DFT results

With transition-state theory on optB88-vdW//r2SCAN+rVV10, we obtain for butyl(dimethylamino)dimethylsilane adsorbed on bare Mo(110) (1.12 nm² cell) (remark: not checked against measurements; crowded by its periodic images) an Arrhenius activation energy of molecular desorption at 250 °C of 1.49 eV, a log10(k_des/s⁻¹) for molecular desorption at 150 °C of 2.3, a log10(k_des/s⁻¹) for molecular desorption at 250 °C of 5.7, a log10(k_des/s⁻¹) for molecular desorption at 350 °C of 8.0 and a log10(k_des/s⁻¹) for molecular desorption at 450 °C of 9.6.

Calculations on TiF4 adsorbed on bare α-Al2O3(0001) (coverage 0.73 per nm², intact) with RPBE-D3//r2SCAN+rVV10 (remark: not checked against measurements; partly dissociated, with a bond stretched by over 18%) yield a ΔE_ads (negative means binding) of -3.60 eV.

With ωB97X-D3(BJ), we obtain for the gas-phase oxidative addition RhCp(CO) + H2O → RhHCp(OH)(CO) a Hirshfeld charge on Rh in the product of 0.37 e.

With r2SCAN+rVV10//rev-vdW-DF2, we obtain for CH3CH(CH3)NCHCNC(CH3)CH3* on Ni(111) (remark: the same calculation in rev-vdW-DF2 missed its lab check) a formation energy taking CH4(g), NH3(g) and H2(g) as reference states of 7.09 eV.

Calculations on gaseous LaH(vinyl)2 (name: hydridodivinyllanthanum) with ωB97M-V without VV10//ωB97X-D3(BJ) yield a dipole moment of 3.27 D.

Calculations on a Ga atom (bonded to 6 O; 3.29 Å from the defect) at an O vacancy holding one H (charge +1; as H on metal; the missing O was bonded to 1 In and 2 Ga; nearest metals Ga at 1.8 Å, In at 2.0 Å, Ga at 2.7 Å, Ga at 3.0 Å and In at 3.2 Å) in amorphous indium-gallium oxide (1:1 In:Ga) with DFT-r2SCAN (remark: not checked against measurements; a learned potential made the glass; without the cell's charged background, about 0.2 eV higher per unit of positive charge; with the core hole its sign may differ) yield a Ga 1s binding energy shift in the initial-state approximation, relative to the Ga mean in the pristine film of -0.10 eV and an initial-state chemical shift of the Ga 1s XPS binding energy from the same atom's defect-free value of -0.01 eV.

Calculations on a near-interface Si dangling bond backed by three O, SiO2 on Si(111) (4.8 Å into the amorphous SiO2 from interface 2, total charge 0, reaction: Si• + H2 → Si-H + H) with HSE06 + transition-state theory with a kT/h prefactor (remark: one path at one site in one model; this method missed its lab check) yield a common logarithm of the forward rate coefficient in s⁻¹, with zero-point correction, at 125 °C of 10.0, a common logarithm of the forward rate coefficient in s⁻¹, with zero-point correction, at 400 °C of 11.4, a log10 of the ZPE-corrected reverse rate constant in s⁻¹ at 125 °C of 10.6 and a log10 of the ZPE-corrected reverse rate constant in s⁻¹ at 400 °C of 11.8.

With DFT-r2SCAN, we obtain for an unsupported (111) film with a thickness of 0.67 nm, made of tantalum in Im-3m (7-atomic-layer-thick film) (remark: this method missed its lab check on elements' work functions; magnetic here, unlike the bulk, perhaps spuriously) a workfunction ϕ of 3.85 eV.

Calculations on aqueous [Mn(C5H7O2)(H2O)4]⁺ (octahedral, sextet, ligand bound by 2 carbonyl O; ligand, in any protonation state: acetylacetonate) with B3LYP-D4/C-PCM with no outer waters yield a highest harmonic vibrational frequency of 3834 cm^-1.

With PBEsol with spin–orbit coupling + Landauer transport, we obtain for the heterophase boundary joining fcc Cu(111) to C11b-structured Re2Al(103) (sequence from the lowest layer up, 18:5 near-coincidence of surface cells, strains within 1.5%, 3° rotation between one crystal's close-packed rows and the next's) (remark: the same calculation in r2SCAN missed its lab check on sharp joins of pure metals; an idealized interface) a resistance-area product of 1.37 fΩ m², a R̄ (incident from bottom Cu) of 65.9 %, a R̄ (incident from the upper Re2Al) of 38.0 % and an area-normalized Landauer conductance of 0.3794 ×10¹⁵ S/m².

Calculations on the gas-phase reaction WF4Cl2 → WF3Cl2 + F with PBE0-D3(BJ) yield a bond-breaking enthalpy at 298 K of 416.5 kJ/mol and a reaction entropy ΔSr (298 K, 1 bar) of 166 J/(mol K).

With DFT-HSE06, we obtain for an N vacancy near the interface of Si3N4 on the polar faces of Al0.25Ga0.75N (d = 0.8 Å from interface 2 into Al0.25Ga0.75N, (000-1) N-face of Al0.25Ga0.75N abutting Si3N4, NN: 3 Ga + 1 Si) (remark: one site in one model) a total spin moment in charge state +2 of 1 μB, a d(Ga–Ga), shortest across the vacancy in the +2 charge state of 3.49 Å and a maximum on-site spin moment from Hirshfeld partitioning, on Ga, charge state +2 of 0.19 μB.

Calculations on wurtzite Al0.75Sc0.25N with Mg on 12.5% of the cation sites and compensating vacancies on 4.17% of the N sites (stress-free, one quasi-random Al30Sc12Mg6N46 cell, single domain) with DFT-r2SCAN (remark: the same calculation in r2SCAN+rVV10 missed its lab check) yield a piezoelectric strain coefficient d33 of 22.7 pm/V, a piezoelectric strain coefficient d31 of -7.9 pm/V, a piezoelectric strain coefficient d15 of -2.4 pm/V and a piezoelectric strain coefficient d33,f of a laterally clamped film, along c of 13.18 pm/V.

Calculations on the gas-phase oxidative addition Ir(EtCp) + CH4 → IrH(EtCp)(CH3) with ωB97M-V on a saddle from the learned potential OrbMol-v2 (remark: not checked against measurements; DFT didn't confirm this saddle; strong spin-orbit coupling is left out) yield a transition-state electronic energy relative to the separated reactants (triplet path, step 1 of 2) of -5.1 kJ/mol.

Calculations on copper incorporated on the indium sublattice (Cu_In) in zinc blende indium phosphide (minimum-energy configuration at every charge state) with DD-r2SCAN yield an algebraically smallest eigenvalue of Pij, the elastic dipole tensor, in the 0 charge state (positive if the crystal expands) of -9.6 eV, a middle principal value of the elastic dipole tensor Pij at q = 0 (positive = expands the crystal) of -9.6 eV and a P1 in the 0 charge state (elastic dipole principal values ordered P1 ≥ P2 ≥ P3, positive for dilatation of the crystal) of -3.9 eV.

Calculations on a 3-atom Mo cluster on bare MgO(100) (lowest form found, unreacted with the surface) with rev-vdW-DF2 (remark: the same calculation in r2SCAN+rVV10 missed its lab check) yield a binding energy per atom relative to isolated adatoms (positive = bound) of 2.59 eV, an E_(N−1) + E1 − EN (adsorbed clusters and isolated adatom) of 3.22 eV, an energy per atom above the bulk-metal reference of 3.58 eV and an average binding energy per atom of the supported cluster, free-atom reference (positive = bound) of 3.18 eV.

Calculations on an In atom (bonded to 5 O at 2.00 to 2.15 Å) in InGaZnO4 (amorphous, low density, 5.53 g/cm³) (melt-quench model no. 6, without defects) with LAK on r2SCAN geometries (remark: such values missed their lab check, which had only other elements; a learned potential made the glass) yield a C_Q(¹¹⁵In) of 170 MHz.

Calculations on a free-standing (111) film of 2 cation layers cut from cubic (Fm-3m) ZrO2 (bare, held to its symmetry) with r2SCAN+rVV10 (remark: not checked against measurements; keeps its phase only while its symmetry is held; the k-mesh can miss a band edge) yield a two-surface average ionization energy (IE) of 7.25 eV, a depth of the conduction band minimum below the vacuum level, averaged over both faces of 2.78 eV and a theoretical band gap (counting any surface states) of 4.46 eV.

With DFT-HSE06, we obtain for carbon incorporated on the oxygen sublattice (C_O) in baddeleyite-type hafnia (on O bonded to 3 Hf at 2.08 Å on average, magnetization 0 μB per cell at charge +6 and 1 μB per cell at charge +5) (remark: it has rearranged away from the named sites; one charge is never the lowest (negative U); an unsure charge correction; the host also self-traps holes; such energies were too low in their lab check) a classical (Franck-Condon) emission energy for radiative hole capture at charge +5 of 0.58 eV and a vertical photoionization energy for hole emission from charge state +6 of 4.41 eV.

With PBE0-D3(BJ)//ωB97X-D3(BJ), we obtain for the gas-phase ion-pair formation e⁻ + GaH2(NMe3) → GaH2⁻ + NMe3⁺ + e⁻ (remark: not checked against measurements) a thermodynamic threshold energy at 0 K of 7.35 eV.

Calculations on an O atom (bonded to 2 In and 1 Ga; to 3 In and 1 Ga without the defect; 3.36 Å from the defect) at an O vacancy (charge +2; the missing O was bonded to 2 In and 2 Zn; nearest metals In at 2.2 Å, Zn at 2.2 Å, Zn at 2.2 Å, In at 2.3 Å and Zn at 3.6 Å) in amorphous oxide with a metal composition of In:Ga:Zn = 5:1:6 with HSE06 on r2SCAN geometries (remark: such values missed their lab check; a learned potential made the glass; includes a lasting rearrangement of the glass) yield a ¹⁷O NMR quadrupolar coupling parameter C_Q of 3.00 MHz.

With ωB97M-V/SMD//B3LYP-D4 with no outer waters, we obtain for the aqueous conversion of [W(OH)4(H2O)2] (distorted octahedral, triplet) to [W(OH)4(H2O)] (trigonal bipyramidal, triplet) (balanced with H2O(l)) (remark: not checked against measurements) a Gibbs energy change under standard-state conditions at 25 °C of 7.5 kJ/mol.

With RPBE, we obtain for a 5-atom Au cluster on Cu(111) (lowest form found, unreacted with the surface) (remark: the same calculation in r2SCAN+rVV10 missed its lab check; a larger cell may hold a lower, longer shape) a binding energy per atom relative to isolated adatoms (positive = bound) of 0.00 eV, an E_(N−1) + E1 − EN (adsorbed clusters and isolated adatom) of 0.00 eV, an energy per atom above the bulk-metal reference of 0.00 eV, an average binding energy per atom of the supported cluster, free-atom reference (positive = bound) of 2.46 eV and a fragmentation energy into adsorbed clusters of 3 and 2 atoms of -0.01 eV.

With HSE06-D3(BJ)//r2SCAN+rVV10, we obtain for the etch step (*Si)(*SiH)2SiH + Cl2(g) → (*Si)(*SiH)2SiCl + HCl(g) (Cl2 replacing H) on Si(110) surface with each topmost Si atom bonded to one H atom (1.25 nm² supercell) (remark: its k-points omit Γ, so the gap may be too wide) a theoretical band gap of the thin slab before the reaction step, including surface states of 2.51 eV, a highest occupied orbital energy of the initial slab on the absolute vacuum scale of -5.55 eV, a slab conduction band minimum (CBM) including surface states, relative to vacuum, before reaction of -3.04 eV, a theoretical electronic band gap of the thin slab model at the end of the step, including surface states, with any evolved gas removed of 2.51 eV, a highest occupied orbital energy ε_HOMO of the slab relative to E_vac (post-step, any volatile product removed) of -5.72 eV and an E_LUMO − E_vac of the slab (after the step, any gaseous product desorbed) of -3.20 eV.